DFT results

interstitial N at the (112)[1-10] symmetric tilt grain boundary in C11b MoSi2, 1.22 solute atoms per nm²; r2SCAN meta-GGA (remark: not checked against measurements); most-stable-site segregation energy, bulk MoSi2 same-site reference, negative when bound -1.57 eV